Simulation summary

amorphous ternary oxide containing indium and gallium in a mole ratio of 1 to 5, In atom (bonded to 5 O at 2.07 to 2.26 Å), defect-free, quenched sample 8 by r2SCAN with semicore states (remark: such values missed their lab check, which had only other elements; a learned potential made the glass) -> ¹¹⁵In C_Q 210 MHz
non-crystalline In–Ga–Zn oxide with [In]:[Ga]:[Zn] = 2:3:1, In atom (bonded to 4 O; to 5 O without the defect; 2.87 Å from the defect) at an O vacancy (charge +2; the missing O was bonded to 2 In and 2 Ga; nearest metals Ga at 2.4 Å, In at 2.5 Å, Ga at 2.6 Å, In at 2.9 Å and In at 3.6 Å) by HSE06 on r2SCAN geometries (remark: such values missed their lab check, which had only other elements; a learned potential made the glass) -> ¹¹⁵In C_Q 327 MHz
amorphous In-Zn oxide (In:Zn = 5:1), In atom (bonded to 6 O; 3.31 Å from the defect) at an O vacancy holding two H (charge 0; as two H on metals; the missing O was bonded to 3 In; nearest metals In at 2.0 Å, In at 2.1 Å, In at 2.2 Å, In at 3.3 Å and Zn at 3.3 Å) by r²SCAN (remark: such values missed their lab check, which had only other elements; a learned potential made the glass) -> ¹¹⁵In C_Q 167 MHz, asymmetry parameter η of the electric field gradient tensor 0.48
amorphous ternary oxide containing indium and gallium in a mole ratio of 2 to 1, In atom (with a share of the trapped electrons; neighbours O at 2.11, 2.12 and 2.15 Å; nearest metal In at 2.75 Å; 1.8 Å from the defect) at an O vacancy (charge 0; the missing O was bonded to 4 In; nearest metals In at 1.8 Å, In at 2.1 Å, In at 2.3 Å, In at 2.7 Å and Ga at 3.7 Å) by HSE06 on r2SCAN geometries (remark: such values missed their lab check, which had only other elements; a learned potential made the glass) -> ¹¹⁵In C_Q 225 MHz, asymmetry parameter η of the electric field gradient tensor 0.39
amorphous In-Ga-Zn oxide (In:Ga:Zn = 4:1:1), In atom (bonded to 5 O; to 6 O without the defect; 2.16 Å from the defect) at an O vacancy holding one H (charge -1; as H on metal; the missing O was bonded to 2 In, 1 Ga and 1 Zn; nearest metals Zn at 2.0 Å, In at 2.2 Å, In at 2.3 Å, Ga at 2.5 Å and Ga at 3.3 Å) by r²SCAN (remark: such values missed their lab check, which had only other elements; a learned potential made the glass; it may ionize in a larger cell; metals trap two of the electrons, and in HSE06 such forms are almost never as stable as charge +1) -> ¹¹⁵In C_Q -106 MHz, asymmetry parameter η of the electric field gradient tensor 0.81
amorphous ternary oxide containing indium and gallium in a mole ratio of 1 to 1, In atom (bonded to 6 O; to 7 O without the defect; 2.26 Å from the defect) at an O vacancy holding one H (charge +1; as H on metal; the missing O was bonded to 2 In and 2 Ga; nearest metals Ga at 1.6 Å, In at 2.2 Å, In at 2.3 Å, Ga at 2.6 Å and Ga at 3.6 Å) by r²SCAN (remark: such values missed their lab check, which had only other elements; a learned potential made the glass) -> ¹¹⁵In C_Q -94 MHz, asymmetry parameter η of the electric field gradient tensor 0.25
amorphous In-Ga-Zn oxide (In:Ga:Zn = 3:1:1), In atom (bonded to 5 O; 2.63 Å from the defect) at an O vacancy (charge +2; the missing O was bonded to 3 In and 1 Zn; nearest metals Zn at 2.1 Å, In at 2.3 Å, In at 2.4 Å, In at 2.6 Å and Ga at 3.8 Å) by HSE06 on r2SCAN geometries (remark: such values missed their lab check, which had only other elements; a learned potential made the glass) -> ¹¹⁵In C_Q -289 MHz
amorphous ternary oxide containing indium and zinc in a mole ratio of 1 to 3, In atom (bonded to 4 O; 2.81 Å from the defect) at interstitial H (charge +1; as a hydroxyl; nearest metals Zn at 2.3 Å, Zn at 2.4 Å, In at 2.6 Å, In at 2.8 Å and In at 2.9 Å) by HSE06 on r2SCAN geometries (remark: such values missed their lab check, which had only other elements; a learned potential made the glass) -> ¹¹⁵In C_Q 300 MHz
amorphous ternary oxide containing indium and zinc in a mole ratio of 1 to 2, In atom (with a share of the trapped electrons; neighbours O at 2.08, 2.08, 2.32 and 2.36 Å; nearest metal In at 2.91 Å; 3.43 Å from the defect) at interstitial H (charge -1; as a hydroxyl; nearest metals Zn at 2.5 Å, Zn at 2.6 Å, Zn at 2.7 Å, Zn at 2.8 Å and Zn at 2.9 Å) by r²SCAN (remark: such values missed their lab check, which had only other elements; a learned potential made the glass; it may ionize in a larger cell; metals trap two of the electrons, and in HSE06 such forms are almost never as stable as charge +1; includes a lasting rearrangement of the glass) -> ¹¹⁵In C_Q -312 MHz, asymmetry parameter η of the electric field gradient tensor 0.82
non-crystalline In–Ga–Zn oxide with [In]:[Ga]:[Zn] = 2:1:2, In atom (bonded to 5 O; to 6 O without the defect; 2.12 Å from the defect) at an O vacancy with one H 2.1 Å away (charge -1; as H on metal; the missing O was bonded to 3 In and 1 Zn; the metals nearest to the vacant site are Zn at 1.7 Å, In at 1.7 Å, In at 2.1 Å, In at 2.6 Å and Zn at 3.6 Å) by LAK on r2SCAN geometries (remark: such values missed their lab check, which had only other elements; a learned potential made the glass; it may ionize in a larger cell; metals trap two of the electrons, and in HSE06 such forms are almost never as stable as charge +1) -> ¹¹⁵In C_Q 188 MHz
amorphous In-Ga oxide (In:Ga = 3:1), In atom (bonded to 5 O at 2.08 to 2.17 Å), defect-free, quenched sample 5 by r2SCAN with semicore states (remark: such values missed their lab check, which had only other elements; a learned potential made the glass) -> ¹¹⁵In C_Q 154 MHz
amorphous ternary oxide containing indium and zinc in a mole ratio of 2 to 1, In atom (bonded to 5 O at 2.13 to 2.22 Å), defect-free, quenched sample 3 by r2SCAN with semicore states (remark: such values missed their lab check, which had only other elements; a learned potential made the glass; the sign means little, as η is near 1) -> ¹¹⁵In C_Q -167 MHz
amorphous In-Zn oxide (In:Zn = 1:1), In atom (bonded to 6 O; 3.96 Å from the defect) at interstitial H (charge -1; as H on metal; nearest metals Zn at 1.6 Å, Zn at 1.7 Å, In at 3.3 Å, Zn at 3.5 Å and In at 3.6 Å) by r²SCAN (remark: such values missed their lab check, which had only other elements; a learned potential made the glass; usually not the lowest form at this charge) -> ¹¹⁵In C_Q -290 MHz, asymmetry parameter η of the electric field gradient tensor 0.51
non-crystalline In–Ga–Zn oxide with [In]:[Ga]:[Zn] = 5:1:3, In atom (bonded to 6 O at 2.16 to 2.57 Å), defect-free, quenched sample 6 by r2SCAN with semicore states (remark: such values missed their lab check, which had only other elements; a learned potential made the glass) -> ¹¹⁵In C_Q -161 MHz
amorphous In2O3, In atom (bonded to 5 O; 3.90 Å from the defect) at interstitial H (charge +1; as a hydroxyl; nearest metals In at 2.4 Å, In at 2.4 Å, In at 2.5 Å, In at 2.7 Å and In at 3.5 Å) by LAK on r2SCAN geometries (remark: such values missed their lab check, which had only other elements; a learned potential made the glass; the structure isn't a minimum in HSE06) -> ¹¹⁵In C_Q 192 MHz
non-crystalline In–Ga–Zn oxide with [In]:[Ga]:[Zn] = 5:1:6, In atom (bonded to 4 O; 3.92 Å from the defect) at an O vacancy with one H 2.7 Å away (charge -1; as H on metal; the missing O was bonded to 1 In, 1 Ga and 1 Zn; the metals nearest to the vacant site are Ga at 1.6 Å, Zn at 1.7 Å, In at 2.3 Å, Zn at 3.2 Å and Zn at 3.7 Å) by HSE06 on r2SCAN geometries (remark: such values missed their lab check, which had only other elements; a learned potential made the glass; it may ionize in a larger cell; metals trap two of the electrons, and in HSE06 such forms are almost never as stable as charge +1; the sign means little, as η is near 1) -> ¹¹⁵In C_Q 275 MHz
amorphous In-Ga oxide (In:Ga = 1:2), In atom (bonded to 5 O at 2.07 to 2.27 Å), defect-free, quenched sample 7 by r2SCAN with semicore states (remark: such values missed their lab check, which had only other elements; a learned potential made the glass) -> ¹¹⁵In C_Q 332 MHz
amorphous In-Ga-Zn oxide (In:Ga:Zn = 3:2:1), In atom (bonded to 6 O; 3.84 Å from the defect) at an O vacancy (charge +2; the missing O was bonded to 1 In and 2 Ga; nearest metals In at 2.2 Å, Ga at 2.4 Å, Ga at 3.2 Å, In at 3.7 Å and Ga at 3.8 Å) by HSE06 on r2SCAN geometries (remark: such values missed their lab check, which had only other elements; a learned potential made the glass) -> ¹¹⁵In C_Q -145 MHz
amorphous ternary oxide containing indium and zinc in a mole ratio of 1 to 5, In atom (bonded to 5 O; to 6 O without the defect; 2.50 Å from the defect) at an O vacancy (charge 0; the missing O was bonded to 1 In and 3 Zn; nearest metals Zn at 1.7 Å, Zn at 1.7 Å, Zn at 1.7 Å, In at 2.5 Å and In at 3.4 Å) by LAK on r2SCAN geometries (remark: such values missed their lab check, which had only other elements; a learned potential made the glass) -> ¹¹⁵In C_Q -192 MHz
amorphous In-Ga-Zn oxide (In:Ga:Zn = 2:1:3), In atom (bonded to 5 O; 3.29 Å from the defect) at interstitial H (charge +1; as a hydroxyl; nearest metals Zn at 2.2 Å, Zn at 2.4 Å, Zn at 2.4 Å, Zn at 2.5 Å and Zn at 3.2 Å) by HSE06 on r2SCAN geometries (remark: such values missed their lab check, which had only other elements; a learned potential made the glass; includes a lasting rearrangement of the glass) -> ¹¹⁵In C_Q -272 MHz
non-crystalline In–Ga–Zn oxide with [In]:[Ga]:[Zn] = 1:2:1, In atom (bonded to 6 O at 2.04 to 2.37 Å), defect-free, quenched sample 8 by r2SCAN with semicore states (remark: such values missed their lab check, which had only other elements; a learned potential made the glass) -> ¹¹⁵In C_Q -373 MHz
a-InGaZnO4 (low density, 5.53 g/cc), In atom (bonded to 6 O; 3.89 Å from the defect) at an O vacancy with one H 2.7 Å away (charge -1; as H on metal; the missing O was bonded to 2 In and 1 Zn; the metals nearest to the vacant site are Zn at 1.7 Å, In at 1.7 Å, In at 2.3 Å, Zn at 3.2 Å and In at 3.3 Å) by LAK on r2SCAN geometries (remark: such values missed their lab check, which had only other elements; a learned potential made the glass; metals trap two of the electrons, and in HSE06 such forms are almost never as stable as charge +1; the sign means little, as η is near 1) -> ¹¹⁵In C_Q 320 MHz
non-crystalline In–Ga–Zn oxide with [In]:[Ga]:[Zn] = 3:1:2, In atom (bonded to 6 O; to 5 O without the defect; 2.93 Å from the defect) at an O vacancy (charge +2; the missing O was bonded to 2 In, 1 Ga and 1 Zn; nearest metals In at 1.9 Å, Ga at 2.0 Å, In at 2.6 Å, In at 2.9 Å and Zn at 3.2 Å) by HSE06 on r2SCAN geometries (remark: such values missed their lab check, which had only other elements; a learned potential made the glass; includes a lasting rearrangement of the glass) -> ¹¹⁵In C_Q 216 MHz
non-crystalline In–Ga–Zn oxide with [In]:[Ga]:[Zn] = 10:1:1, In atom (bonded to 6 O at 2.12 to 2.50 Å) (the lower in coupling of 2 such), defect-free, quenched sample 6 by LAK on r2SCAN geometries (remark: such values missed their lab check, which had only other elements; a learned potential made the glass) -> ¹¹⁵In C_Q -241 MHz